DFT results

formula  space group  theory  result
tetragonal MgHf₄Rh₅ intermetallic  P4/mmm, tetragonal  r²SCAN  unscreened plasma energy of free electrons 4.82 eV; least unscreened plasma energy over polarisations 2.24 eV; lowest plasmon 12.48 eV; plasmonic quality −ε1/ε2 at 633 nm 0.27; sunlight absorbed by an opaque piece 42 %; daylight through a 10 nm film 41 %
monoclinic ZrAuZn₁₁ intermetallic  C2/m, monoclinic  r²SCAN  resistivity times mean free path along worst axis 25.4 ×10⁻¹⁶ Ω m²
orthorhombic Y₂RhPdGa₄ intermetallic  Amm2, orthorhombic  r²SCAN  formation energy -0.85 eV/atom
La3Ni4Ga4  I-43m  r²SCAN  electrons per atom (filled shells, La 5d) 2.3; band centre from the Fermi level (filled shells, La 5d) -2.40 eV; electrons per atom (filled shells, La 4f) 0.2; band centre from the Fermi level (filled shells, La 4f) -1.52 eV; electrons per atom (filled shells, Ni 3d) 8.8; band centre from the Fermi level (filled shells, Ni 3d) -2.08 eV
LuCoSi  Pnma  r²SCAN  mean Bader charge (Lu) 1.56 e; mean Bader charge (Co) -0.75 e; mean Bader charge (Si) -0.80 e
monoclinic iron cobalt phosphide FeCoP₄  P2/m, monoclinic  r²SCAN  mean Bader basin volume (Fe) 9.4 Å³; mean Bader basin volume (Co) 9.8 Å³; mean Bader basin volume (P) 14.4 Å³
chantalite (CaAl₂SiO₈H₄)  -  HSE06  calculated band gap 6.70 eV
orthorhombic Mg₈RhIr₂ intermetallic  Immm, orthorhombic  r²SCAN  nearest neighbours (Mg–Mg) 2.71 Å; nearest neighbours (Mg–Ir) 2.72 Å; nearest neighbours (Mg–Rh) 2.80 Å